Calculated properties

At the r2SCAN+rVV10 level, the band of the scissor of CH2 bonded to C and Si (one mode per cell) at the reacting site after the step O-H* + O-Si(nPr)Cl2* → (O)2Si(nPr)Cl* + HCl (earlier: Si(nPr)Cl3 binds at O-H and loses Cl as HCl) on a-SiO$_2$ terminated by OH at an areal density of 4.1 nm⁻² (1.5 nm² cell) (remark: such values missed their lab check in r2SCAN+rVV10; one small patch, and a learned potential made the glass; the product may have lower forms) shows an ω$_{harm}$ of 1424 cm⁻¹ and a harmonic frequency with H replaced by D of 1049 cm⁻¹.